1. wurtzite GaN, (As_N + N_i) complex, net magnetization 1 μB (q = 0), 0 μB (q = -1): r2SCAN meta-GGA (remark: the pair isn't bound at some charges; from an extrapolated curve; such barriers missed their lab check, and real ones can be far lower) classical h⁺ capture barrier (CCD curve crossing, q_initial = -1) 1.66 eV